First-principles data

1. Sr2NiAl4Ge2 (I4/mmm): DFT-r2SCAN interband contribution to ε2 at 3 eV 19, interband contribution to ε2 at 5 eV 7.5
2. Sc4RuCu3 (P4/mmm): DFT-r2SCAN interband contribution to ε2 at 0.5 eV 46, interband contribution to ε2 at 0.75 eV 20, interband contribution to ε2 at 1 eV 13, interband contribution to ε2 at 1.25 eV 13, interband contribution to ε2 at 1.5 eV 14, interband contribution to ε2 at 2 eV 11
3. Mg10In6Ga (P-31m): DFT-r2SCAN interband contribution to ε2 at 3 eV 7.6, interband contribution to ε2 at 5 eV 1.4
4. Sn3Te2Se (P-3m1): r2SCAN+rVV10 interband contribution to ε2 at 3 eV 17, interband contribution to ε2 at 5 eV 2.6
5. La2IrTe (R3m): r2SCAN+rVV10 interband contribution to ε2 at 3 eV 18, interband contribution to ε2 at 5 eV 7.9
6. ZrAu2Zn (Fm-3m): DFT-r2SCAN interband contribution to ε2 at 0.5 eV 25, interband contribution to ε2 at 0.75 eV 29, interband contribution to ε2 at 1 eV 27, interband contribution to ε2 at 1.25 eV 23, interband contribution to ε2 at 1.5 eV 20, interband contribution to ε2 at 2 eV 13
7. AuCu3-type LaPb3: DFT-r2SCAN interband contribution to ε2 at 0.5 eV 61, interband contribution to ε2 at 0.75 eV 48, interband contribution to ε2 at 1 eV 36, interband contribution to ε2 at 1.25 eV 41, interband contribution to ε2 at 1.5 eV 32, interband contribution to ε2 at 2 eV 20
8. Ag3Zn2Ga3 (P-1): DFT-r2SCAN interband contribution to ε2 at 3 eV 11, interband contribution to ε2 at 5 eV 3.2
9. Y2CuSb4 (P-4m2): r2SCAN+rVV10 interband contribution to ε2 at 0.5 eV 27, interband contribution to ε2 at 0.75 eV 19, interband contribution to ε2 at 1 eV 22, interband contribution to ε2 at 1.25 eV 21, interband contribution to ε2 at 1.5 eV 12, interband contribution to ε2 at 2 eV 9.3
10. Ba2AgZn5 (Cmcm): DFT-r2SCAN interband contribution to ε2 at 0.5 eV 109, interband contribution to ε2 at 0.75 eV 71, interband contribution to ε2 at 1 eV 47, interband contribution to ε2 at 1.25 eV 36, interband contribution to ε2 at 1.5 eV 24, interband contribution to ε2 at 2 eV 14
11. NiPt5 (P-62m): DFT-r2SCAN interband contribution to ε2 at 3 eV 14, interband contribution to ε2 at 5 eV 5.7
12. Zr5Ga2Si2 (Cmce): DFT-r2SCAN interband contribution to ε2 at 3 eV 15, interband contribution to ε2 at 5 eV 8.9
13. Ti3Mn2Ga (P4/mmm): DFT-r2SCAN interband contribution to ε2 at 3 eV 27, interband contribution to ε2 at 5 eV 10
14. Ca4AgGa (P4/mmm): DFT-r2SCAN interband contribution to ε2 at 0.5 eV 61, interband contribution to ε2 at 0.75 eV 24, interband contribution to ε2 at 1 eV 23, interband contribution to ε2 at 1.25 eV 21, interband contribution to ε2 at 1.5 eV 13, interband contribution to ε2 at 2 eV 5.2
15. Cu2Au5Zn5 (C2/m): DFT-r2SCAN interband contribution to ε2 at 0.5 eV 79, interband contribution to ε2 at 0.75 eV 43, interband contribution to ε2 at 1 eV 26, interband contribution to ε2 at 1.25 eV 21, interband contribution to ε2 at 1.5 eV 11, interband contribution to ε2 at 2 eV 8.3
16. Sc2Zr2BiAs (I4mm): DFT-r2SCAN interband contribution to ε2 at 0.5 eV 70, interband contribution to ε2 at 0.75 eV 49, interband contribution to ε2 at 1 eV 25, interband contribution to ε2 at 1.25 eV 20, interband contribution to ε2 at 1.5 eV 17, interband contribution to ε2 at 2 eV 15
17. CeOsSi (P4/nmm): DFT-r2SCAN interband contribution to ε2 at 3 eV 15, interband contribution to ε2 at 5 eV 11
18. CaHfCu2 (P4/mmm): DFT-r2SCAN interband contribution to ε2 at 0.5 eV 64, interband contribution to ε2 at 0.75 eV 28, interband contribution to ε2 at 1 eV 21, interband contribution to ε2 at 1.25 eV 14, interband contribution to ε2 at 1.5 eV 10, interband contribution to ε2 at 2 eV 13
19. PtZnAl2 (Cmcm): DFT-r2SCAN interband contribution to ε2 at 0.5 eV 48, interband contribution to ε2 at 0.75 eV 25, interband contribution to ε2 at 1 eV 18, interband contribution to ε2 at 1.25 eV 25, interband contribution to ε2 at 1.5 eV 32, interband contribution to ε2 at 2 eV 22
20. Ba4Bi3ScO12 (Im-3m): DFT-r2SCAN interband contribution to ε2 at 0.5 eV 2.5, interband contribution to ε2 at 0.75 eV 0.99, interband contribution to ε2 at 1 eV 0.55, interband contribution to ε2 at 1.25 eV 0.53, interband contribution to ε2 at 1.5 eV 0.79, interband contribution to ε2 at 2 eV 2.2
21. Mg2Ag7In2 (Imm2): DFT-r2SCAN interband contribution to ε2 at 0.5 eV 106, interband contribution to ε2 at 0.75 eV 66, interband contribution to ε2 at 1 eV 43, interband contribution to ε2 at 1.25 eV 28, interband contribution to ε2 at 1.5 eV 22, interband contribution to ε2 at 2 eV 16
22. SrAl2 (Imma): DFT-r2SCAN interband contribution to ε2 at 0.5 eV 21, interband contribution to ε2 at 0.75 eV 20, interband contribution to ε2 at 1 eV 28, interband contribution to ε2 at 1.25 eV 29, interband contribution to ε2 at 1.5 eV 28, interband contribution to ε2 at 2 eV 34
23. Fe2Co (P4/mmm): DFT-r2SCAN interband contribution to ε2 at 0.5 eV 24, interband contribution to ε2 at 0.75 eV 27, interband contribution to ε2 at 1 eV 22, interband contribution to ε2 at 1.25 eV 20, interband contribution to ε2 at 1.5 eV 18, interband contribution to ε2 at 2 eV 19
24. Ba5Rh2Ag (I4/mcm): DFT-r2SCAN interband contribution to ε2 at 3 eV 9.1, interband contribution to ε2 at 5 eV 2.6